DFT results

We ran r2SCAN+U+rVV10 on Pb7Ti3O20 (space group Cmmm, no. 65) and found that its volume is 12.8 Å³/atom.
We ran r2SCAN+rVV10 on WZn3As4 (space group P-1, no. 2) and found that its volume is 18.5 Å³/atom.
We ran the RPA on the bulk modulus (on r2SCAN's orbitals) on PdAu2 (space group Immm) and found that its bulk modulus by the RPA is 173 GPa.
When SrCuIn5 (space group I-4m2, no. 119) is calculated with r2SCAN, the magnetic moment is 0.00 μB/atom.
When CdCo3S4 (space group P-43m, no. 215) is calculated with r2SCAN, the theoretical band gap is 1.01 eV.
We ran r2SCAN+U on MnSn2O6 (space group P42/mnm) and found that its shear modulus is 107 GPa and its Young's modulus is 275 GPa.
We ran r2SCAN on La2GdScRuI5 (space group P1, no. 1) and found that its magnetic moment is 0.00 μB/atom.
When La2Sn2O5 (space group P2_1/m, no. 11) is calculated with r2SCAN+rVV10, the volume is 17.2 Å³/atom.
When PtSi2As4 (space group P-3, no. 147) is calculated with r2SCAN+rVV10, the density is 6.17 g/cm³, the energy above competing phases is 21 meV/atom and the cohesive energy is 4.30 eV/atom.
We ran r2SCAN on PaNi (space group P2_1/m, no. 11) and found that its density is 13.80 g/cm³, its cohesive energy is 5.85 eV/atom and its states at Fermi level is 0.495 per eV per atom.
When Ga2SiO5 (space group P6_3/mmc, no. 194) is calculated with r2SCAN, the theoretical least direct gap is 3.43 eV.
We ran r2SCAN on Ca3HfO5 (space group Pbca, no. 61) and found that its formation energy is -3.42 eV/atom.